r2SCAN gives AgCuIr in #129 an electrons per atom (filled shells, Ir 5d) of 7.9, a band centre from the Fermi level (filled shells, Ir 5d) of -3.72 eV, an electrons per atom (filled shells, Cu 3d) of 9.7, a band centre from the Fermi level (filled shells, Cu 3d) of -2.68 eV, an electrons per atom (filled shells, Ag 4d) of 9.9 and a band centre from the Fermi level (filled shells, Ag 4d) of -4.99 eV. r2SCAN predicts that GdPtGe in Pnma has an electrons per atom (filled shells, Ge 4s) of 1.4, a band centre from the Fermi level (filled shells, Ge 4s) of -9.00 eV, an electrons per atom (filled shells, Ge 4p) of 3.0 and a band centre from the Fermi level (filled shells, Ge 4p) of -3.16 eV. r2SCAN predicts that Cu6Zn3As4S12 in P1 has an electrons per atom (filled shells, Cu 3d) of 9.7, a band centre from the valence band top (filled shells, Cu 3d) of -2.11 eV, an electrons per atom (filled shells, Zn 3d) of 10, a band centre from the valence band top (filled shells, Zn 3d) of -7.63 eV, an electrons per atom (filled shells, As 4s) of 1.8 and a band centre from the valence band top (filled shells, As 4s) of -11.36 eV. r2SCAN gives IrNi₂Sc₅ in #140 an electrons per atom (filled shells, Sc 3d) of 1.8, a band centre from the Fermi level (filled shells, Sc 3d) of -1.93 eV, an electrons per atom (filled shells, Ni 3d) of 8.9, a band centre from the Fermi level (filled shells, Ni 3d) of -2.23 eV, an electrons per atom (filled shells, Ir 5d) of 8.2 and a band centre from the Fermi level (filled shells, Ir 5d) of -3.03 eV. r²SCAN+rVV10 gives C₉H₉F₃N₂O₃S in #4 an electrons per atom (filled shells, N 2p) of 3.4, a band centre from the valence band top (filled shells, N 2p) of -5.83 eV, an electrons per atom (filled shells, S 3p) of 4.0, a band centre from the valence band top (filled shells, S 3p) of -2.05 eV, an electrons per atom (filled shells, F 2p) of 5.3 and a band centre from the valence band top (filled shells, F 2p) of -5.82 eV. r2SCAN gives GaSnV₄ in #123 an electrons per atom (filled shells, Sn 5s) of 1.4, a band centre from the Fermi level (filled shells, Sn 5s) of -8.27 eV, an electrons per atom (filled shells, Sn 5p) of 3.0 and a band centre from the Fermi level (filled shells, Sn 5p) of -3.54 eV. r²SCAN+rVV10 predicts that C6HF3N4 in P212121 has an electrons per atom (filled shells, F 2p) of 5.2 and a band centre from the valence band top (filled shells, F 2p) of -5.53 eV. r2SCAN gives CoSbZn in #216 an electrons per atom (filled shells, Co 3d) of 8.2, a band centre from the Fermi level (filled shells, Co 3d) of -1.39 eV, an electrons per atom (filled shells, Zn 3d) of 10, a band centre from the Fermi level (filled shells, Zn 3d) of -7.44 eV, an electrons per atom (filled shells, Sb 5s) of 1.7 and a band centre from the Fermi level (filled shells, Sb 5s) of -10.06 eV. r2SCAN gives Ag₂GaMgS₄ in #82 an electrons per atom (filled shells, Ag 4d) of 9.7, a band centre from the Fermi level (filled shells, Ag 4d) of -3.16 eV, an electrons per atom (filled shells, Ga 4s) of 0.9, a band centre from the Fermi level (filled shells, Ga 4s) of -8.03 eV, an electrons per atom (filled shells, Ga 4p) of 1.7 and an electrons per atom (filled shells, S 3p) of 4.9. r2SCAN predicts that Mn3Ni12Sn in P4/mmm has an electrons per atom (filled shells, Sn 5p) of 3.1 and a band centre from the Fermi level (filled shells, Sn 5p) of -4.67 eV. r2SCAN predicts that CrCsH₃ in #194 has an electrons per atom (filled shells, Cs 5p) of 6.0, a band centre from the Fermi level (filled shells, Cs 5p) of -10.68 eV, an electrons per atom (filled shells, Cr 3d) of 4.9, a band centre from the Fermi level (filled shells, Cr 3d) of -2.71 eV, an electrons per atom (filled shells, H 1s) of 1.4 and a band centre from the Fermi level (filled shells, H 1s) of -4.97 eV. r2SCAN gives Au₄CaMg₂ in #71 an electrons per atom (filled shells, Au 5d) of 9.8 and a band centre from the Fermi level (filled shells, Au 5d) of -4.75 eV. r²SCAN+U gives Br₉K₄Pu₂ in #165 an electrons per atom (filled shells, K 3p) of 6.0, a band centre from the valence band top (filled shells, K 3p) of -14.91 eV, an electrons per atom (filled shells, Pu 6d) of 1.6, an electrons per atom (filled shells, Pu 5f) of 5.6, a band centre from the valence band top (filled shells, Pu 5f) of -1.24 eV and an electrons per atom (filled shells, Br 4p) of 5.5. r²SCAN+rVV10 gives C₁₀H₁₈Cl₂CoN₆ in #2 an electrons per atom (filled shells, H 1s) of 0.6, a band centre from the valence band top (filled shells, H 1s) of -6.09 eV, an electrons per atom (filled shells, Cl 3p) of 5.6 and a band centre from the valence band top (filled shells, Cl 3p) of -2.51 eV. r2SCAN predicts that CmCO in #12 has an electrons per atom (filled shells, Cm 6d) of 1.3, a band centre from the valence band top (filled shells, Cm 6d) of -3.08 eV, an electrons per atom (filled shells, Cm 5f) of 7.1, a band centre from the valence band top (filled shells, Cm 5f) of -1.20 eV, an electrons per atom (filled shells, C 2p) of 2.8 and a band centre from the valence band top (filled shells, C 2p) of -2.42 eV. r2SCAN predicts that GaNSc₂ in #166 has an electrons per atom (filled shells, N 2p) of 4.2 and a band centre from the Fermi level (filled shells, N 2p) of -4.08 eV. r²SCAN+rVV10 gives Se₃Th₂ in #62 an electrons per atom (filled shells, Th 6d) of 2.6, an electrons per atom (filled shells, Th 5f) of 0.6, a band centre from the Fermi level (filled shells, Th 5f) of -2.78 eV, an electrons per atom (filled shells, Se 4p) of 4.4 and a band centre from the Fermi level (filled shells, Se 4p) of -4.39 eV. r2SCAN predicts that BiCa₆Ga₂ in #71 has an electrons per atom (filled shells, Ga 4s) of 1.6, a band centre from the Fermi level (filled shells, Ga 4s) of -5.82 eV, an electrons per atom (filled shells, Ga 4p) of 3.4, a band centre from the Fermi level (filled shells, Ga 4p) of -1.30 eV, an electrons per atom (filled shells, Bi 6s) of 1.9 and a band centre from the Fermi level (filled shells, Bi 6s) of -11.05 eV. r2SCAN predicts that B₄MgY in #55 has an electrons per atom (filled shells, Y 4d) of 2.0, a band centre from the Fermi level (filled shells, Y 4d) of -3.48 eV, an electrons per atom (filled shells, B 2p) of 2.7 and a band centre from the Fermi level (filled shells, B 2p) of -3.58 eV. r²SCAN+rVV10 predicts that CsS₄TiY in #11 has an electrons per atom (filled shells, Cs 5p) of 6.0, a band centre from the valence band top (filled shells, Cs 5p) of -7.39 eV, an electrons per atom (filled shells, Y 4d) of 1.7, an electrons per atom (filled shells, Ti 3d) of 2.7, an electrons per atom (filled shells, S 3p) of 4.7 and a band centre from the valence band top (filled shells, S 3p) of -1.71 eV. r2SCAN predicts that AlCrFeW in #216 has an electrons per atom (filled shells, Al 3p) of 2.5 and a band centre from the Fermi level (filled shells, Al 3p) of -3.68 eV. r²SCAN+U predicts that Bi₂NiO₆ in #58 has an electrons per atom (filled shells, O 2p) of 5.0 and a band centre from the valence band top (filled shells, O 2p) of -2.83 eV. r²SCAN+U gives CaCrLaO₆V in #7 an electrons per atom (filled shells, La 5d) of 1.2, a band centre from the valence band top (filled shells, La 5d) of -4.16 eV, an electrons per atom (filled shells, La 4f) of 0.2, a band centre from the valence band top (filled shells, La 4f) of -3.06 eV, an electrons per atom (filled shells, Cr 3d) of 4.1 and a band centre from the valence band top (filled shells, Cr 3d) of -2.83 eV. r2SCAN predicts that Ga₃RhSc₈ in #186 has an electrons per atom (filled shells, Ga 4p) of 2.9 and a band centre from the Fermi level (filled shells, Ga 4p) of -1.99 eV. r2SCAN predicts that Ni7Si2P5 in Pbcn has an electrons per atom (filled shells, Ni 3d) of 8.8, a band centre from the Fermi level (filled shells, Ni 3d) of -2.96 eV, an electrons per atom (filled shells, Si 3p) of 2.8, a band centre from the Fermi level (filled shells, Si 3p) of -4.22 eV, an electrons per atom (filled shells, P 3p) of 3.7 and a band centre from the Fermi level (filled shells, P 3p) of -5.05 eV. r2SCAN predicts that La2MnPt4Ge3 in P-4m2 has an electrons per atom (filled shells, Pt 5d) of 9.0, a band centre from the Fermi level (filled shells, Pt 5d) of -3.82 eV, an electrons per atom (filled shells, Ge 4s) of 1.4, a band centre from the Fermi level (filled shells, Ge 4s) of -9.24 eV, an electrons per atom (filled shells, Ge 4p) of 2.9 and a band centre from the Fermi level (filled shells, Ge 4p) of -3.70 eV. r2SCAN predicts that Ni₂Sn₃Y₂ in #63 has an electrons per atom (filled shells, Sn 5p) of 2.9 and a band centre from the Fermi level (filled shells, Sn 5p) of -2.84 eV. r2SCAN gives Co in P4132 an electrons per atom (filled shells, Co 3d) of 7.8 and a band centre from the Fermi level (filled shells, Co 3d) of -2.96 eV. r2SCAN predicts that orthorhombic ZnGeN2 in Pna21 has an electrons per atom (filled shells, Zn 3d) of 10, a band centre from the valence band top (filled shells, Zn 3d) of -5.19 eV, an electrons per atom (filled shells, Ge 4s) of 0.9, a band centre from the valence band top (filled shells, Ge 4s) of -10.43 eV, an electrons per atom (filled shells, Ge 4p) of 1.2 and a band centre from the valence band top (filled shells, Ge 4p) of -4.52 eV. r2SCAN gives Fe₉ScZr₂ in #166 an electrons per atom (filled shells, Sc 3d) of 1.9, a band centre from the Fermi level (filled shells, Sc 3d) of -1.88 eV, an electrons per atom (filled shells, Zr 4d) of 3.2, a band centre from the Fermi level (filled shells, Zr 4d) of -2.24 eV, an electrons per atom (filled shells, Fe 3d) of 6.8 and a band centre from the Fermi level (filled shells, Fe 3d) of -2.37 eV. r²SCAN+rVV10 gives K2LiP in Cmcm an electrons per atom (filled shells, K 3p) of 6.0, a band centre from the valence band top (filled shells, K 3p) of -14.41 eV, an electrons per atom (filled shells, P 3p) of 4.8 and a band centre from the valence band top (filled shells, P 3p) of -0.46 eV. r2SCAN predicts that O₃SeZn in #61 has an electrons per atom (filled shells, Zn 3d) of 9.9, a band centre from the valence band top (filled shells, Zn 3d) of -4.20 eV, an electrons per atom (filled shells, Se 4p) of 2.1, a band centre from the valence band top (filled shells, Se 4p) of -4.69 eV, an electrons per atom (filled shells, O 2p) of 5.0 and a band centre from the valence band top (filled shells, O 2p) of -2.79 eV.